Crystal; Case; Theory; Remark; Segregation energy from a substitutional site in bulk Mo (negative if bound) [eV]
S-doped Σ11 (332)[1-10] symmetric tilt grain boundary in bcc Mo; substituting for Mo 1.9 Å from the boundary plane, one solute atom per 0.93 nm²; r2SCAN; this method missed its lab check; -1.45